formula; space group; functional; result
RaMnI4; I41/amd; r2SCAN+U+rVV10; "first-neighbor distance r(Mn–I) 2.70 Å; first-neighbor distance r(Ra–I) 3.57 Å"
Ti6Co3Ni; P21/m; DFT (r2SCAN); "first-neighbor distance r(Ti–Co) 2.26 Å; first-neighbor distance r(Ti–Ni) 2.33 Å"
Nb-V-Fe compound NbV2Fe3; P4/mmm, #123; DFT (r2SCAN); "first-neighbor distance r(V–Fe) 2.51 Å; first-neighbor distance r(Nb–Fe) 2.71 Å"
Li2TlAlO4; I-42m; DFT (r2SCAN); "first-neighbor distance r(Al–O) 1.77 Å; first-neighbor distance r(Li–O) 1.97 Å; first-neighbor distance r(Tl–O) 2.16 Å"
CaHf2TeO8; Cmmm, #65; DFT (r2SCAN); "first-neighbor distance r(Te–O) 1.91 Å; first-neighbor distance r(Hf–O) 2.02 Å; first-neighbor distance r(Ca–O) 2.20 Å"
Cs4RbH5; R-3m; r2SCAN+rVV10; "first-neighbor distance r(Rb–H) 3.02 Å; first-neighbor distance r(Cs–H) 3.13 Å"
Cu5O4(PO4)2; Pc, #7; DFT (r2SCAN); "first-neighbor distance r(P–O) 1.51 Å; first-neighbor distance r(Cu–O) 1.80 Å"
lithium barium lanthanum chloride LiBaLaCl6; P-31c, #163; r2SCAN+rVV10; "first-neighbor distance r(Li–Cl) 2.59 Å; first-neighbor distance r(La–Cl) 2.79 Å; first-neighbor distance r(Ba–Cl) 3.07 Å"
Pd-Ag-Zn compound PdAg2Zn3; P4/mmm, #123; DFT (r2SCAN); "first-neighbor distance r(Pd–Zn) 2.61 Å; first-neighbor distance r(Ag–Zn) 2.73 Å"
BaSnTeO6; P-31c, #163; DFT (r2SCAN); "first-neighbor distance r(Te–O) 1.94 Å; first-neighbor distance r(Sn–O) 2.07 Å; first-neighbor distance r(Ba–O) 2.71 Å"
cesium copper protactinium chloride Cs2Cu3PaCl12; R-3m, #166; r2SCAN+U+rVV10; "first-neighbor distance r(Cu–Cl) 2.29 Å; first-neighbor distance r(Pa–Cl) 2.56 Å; first-neighbor distance r(Cs–Cl) 3.53 Å"
cubic LiRhO2; -; DFT (r2SCAN); "first-neighbor distance r(Rh–O) 2.06 Å; first-neighbor distance r(Li–O) 2.18 Å"
Sc6Si2AsSe3; C2/m, #12; DFT (r2SCAN); "first-neighbor distance r(Sc–Si) 2.65 Å; first-neighbor distance r(Sc–As) 2.70 Å; first-neighbor distance r(Sc–Se) 2.79 Å"
gadolinium gold aluminum silicide Gd2Au5Al10Si2; I4/mmm, #139; DFT (r2SCAN); "first-neighbor distance r(Au–Si) 2.40 Å; first-neighbor distance r(Au–Al) 2.56 Å; first-neighbor distance r(Gd–Si) 3.18 Å"
Sr-Cu-In compound Sr3Cu2In7; R-3m, #166; DFT (r2SCAN); "first-neighbor distance r(Cu–In) 2.70 Å; shortest In–In bond length 3.03 Å; first-neighbor distance r(Sr–Cu) 3.57 Å; first-neighbor distance r(Sr–In) 3.62 Å"
Mg-Zr-Zn-Sn compound MgZrZnSn; Pmmm, #47; DFT (r2SCAN); "first-neighbor distance r(Mg–Zn) 2.99 Å; first-neighbor distance r(Zr–Sn) 2.99 Å"
SrNiF4; Cmcm; r2SCAN+U; "first-neighbor distance r(Ni–F) 1.95 Å; first-neighbor distance r(Sr–F) 2.48 Å"
La3Ge; Pnma; DFT (r2SCAN); first-neighbor distance r(La–Ge) 3.15 Å
ordered AuIn0.5Ga0.5; C2/m, #12; DFT (r2SCAN); "first-neighbor distance r(Au–Ga) 2.65 Å; first-neighbor distance r(Au–In) 2.85 Å"
Ba-La-Au compound BaLa2Au6; P6/mmm, #191; DFT (r2SCAN); "shortest Au–Au bond length 2.72 Å; first-neighbor distance r(La–Au) 3.36 Å; first-neighbor distance r(Ba–Au) 3.38 Å"
rubidium potassium oxide Rb2K3O3; Cm, #8; r2SCAN+rVV10; "first-neighbor distance r(K–O) 2.55 Å; first-neighbor distance r(Rb–O) 2.59 Å"
Mg8In5Ga; I-4; DFT (r2SCAN); "first-neighbor distance r(Mg–Ga) 2.73 Å; first-neighbor distance r(Mg–In) 2.90 Å"
Ti-Co-Ni compound Ti3CoNi2; P4/mmm, #123; DFT (r2SCAN); "first-neighbor distance r(Ti–Ni) 2.52 Å; first-neighbor distance r(Ti–Co) 2.58 Å"
CaAgGe2O6; C2/c, #15; DFT (r2SCAN); "first-neighbor distance r(Ge–O) 1.73 Å; first-neighbor distance r(Ag–O) 2.09 Å; first-neighbor distance r(Ca–O) 2.29 Å"